1. TiSi₂ growth on the Si-terminated (111) surface of C54-phase TiSi₂ by thermal ALD (Ti(CH₃)Cl₃ first, SiH₃Cl second), doses: 10 Pa for 2 s then 100 Pa for 10 s, with 5 s purges: a mean-field microkinetic model on rev-vdW-DF2 (worse than guessing on published processes) (remark: this model missed its lab check; the model has no sink for the precursor's carbon, so any that stays limits growth; saturation is unsure, as dense layers rebuild the surface; no growth of TiSi2, with solid SiC favoured; that may be false, as this functional puts deposition too far uphill) net growth per cycle (GPC) of Si at 100 °C 0.00 atoms/nm², net growth per cycle (GPC) of Ti at 100 °C 0.00 atoms/nm², net growth per cycle (GPC) of Si at 200 °C 0.00 atoms/nm², net growth per cycle (GPC) of Ti at 200 °C 0.00 atoms/nm², net growth per cycle (GPC) of Si at 300 °C 0.00 atoms/nm², net growth per cycle (GPC) of Ti at 300 °C 0.00 atoms/nm²
2. Ir (Fm-3m, no. 225), (4 0 1) surface plane, unreconstructed (100) vicinal: LDA on rescaled PBEsol geometries (remark: not checked against measurements) vacuum work function 5.6 eV [experimental value: Ir (fcc, Fm-3m): work function 5.27 eV (298 K)]